transition state 4 for HF₂⁻-mediated Ge-O bond scission in Ge(OH)F₂-OGe(OH)₃, a cluster model of GeO₂, in aqueous solution, 3 further explicit waters, etchant at 1 mol/L, associative path; at this point: Ge-F forms and H transfer; B3LYP-D4/C-PCM; Ge(central)–O(leaving) bond length: 1.804 Å; magnitude of the unstable-mode frequency: 109 cm-1; length of the forming Ge–F bond: 2.622 Å; forming bond–leaving group bond angle: 76 degrees
the first intermediate in the aqueous cleavage of the Ge-O bond of Ge(OH)3-OSiH3 (a cluster model of SiGe's oxide) by acid hydrolysis with H3O⁺, 2 further explicit waters, etchant at 1 mol/L, associative path; at this point: adduct; B3LYP-D4/C-PCM; Ge(central)–O(leaving) bond length: 1.805 Å
intermediate, Ge-O cleavage in Ge(OH)₃-OGe(OH)₃ by H2O (aq), cluster model of GeO₂, 1 further explicit water, in pure water, associative path; at this point: adduct; B3LYP-D4/C-PCM; Ge(central)–O(leaving) bond length: 1.799 Å
second transition structure in the aqueous cleavage of the Ge-O bond of Ge(OGeH₃)₂(OH)-OGeH₃ (a cluster model of GeO₂) by H₂O₂ whose O-O bond stays intact, 3 further explicit waters, etchant at 1 mol/L, associative path; at this point: H transfer; B3LYP-D4/C-PCM; Ge(central)–O(leaving) bond length: 1.853 Å; magnitude of the unstable-mode frequency: 540 cm-1